Simulation summary

## monoclinic Ba2Ir3O8 (1 1 0) surface (space group C2/m), slab thickness = 11.1 Å
DFT-LDA results
remark: doubtful: it includes the strain energy of another functional's geometry
surface formation energy: 1.08 J/m2

## monoclinic Sr2Ag (0 0 1) surface (space group C2/m), slab thickness = 15.0 Å
PET-OMat-S (machine-learned potential) results
surface formation energy: 0.30 J/m2